rock-salt CdO
functional: r²SCAN
phonon mean free path at 50% cumulative lattice thermal conductivity at 300 K (BTE, r2SCAN): 60.2 nm
four-phonon contribution to the total scattering rate of heat-carrying phonons at 300 K (BTE, r2SCAN): 22.1 %

ReRh3Be16Al4 (P-43m, #215)
functional: r²SCAN
minimum over directions of the r2SCAN phonon-limited resistivity ρ at 300 K: 31.37 micro-ohm cm
ratio of the largest to the smallest principal resistivity calculated with r2SCAN: 1.00
phonon-limited resistivity at 77 K from the Ziman formula (r2SCAN): 1.77 micro-ohm cm
temperature coefficient of the phonon-limited resistivity at 300 K: 0.518 % per K
Drude relaxation time at 300 K (r2SCAN): 18.9 fs
plasma energy ħω_p (r2SCAN): 2.87 eV

Tl3MoF6 (I4/m, #87)
functional: r²SCAN
calculated density: 7.15 g cm⁻³
E_compound − E_competing phases: 4 meV/atom
E_coh: 3.93 eV per atom

RbMgAlP2 (P2/m, #10)
functional: HSE06
calculated band gap E_g: 2.04 eV